First-principles data

Within r²SCAN, TiCoTlS3 (P21/m) is found to have a mean Bader charge (Tl) of 0.64 e, a mean Bader charge (Co) of 0.62 e, a mean Bader charge (Ti) of 1.78 e and a mean Bader charge (S) of -1.01 e.